Calculated properties

(101)-oriented alpha-cristobalite SiO2 with 4.9 Q3 Si-OH surface sites per nm², band of the La-O stretch of OH bonded to La (one mode per cell) at the reacting site before the step La-O-H* + HfCl4 → La-O-HfCl3* + HCl (earlier: LaCp3 binds at O-H and loses Cp as CpH, then H2O replaces the grafted group's Cp with OH, releasing CpH (twice)), cell area 1.6 nm² / r2SCAN+rVV10 (remark: not checked against measurements; other bonds also changed, which the equation doesn't show; less sure, as it couples to atoms that were held) / absolute IR intensity A per cell (E-field perpendicular to the surface): 120 km/mol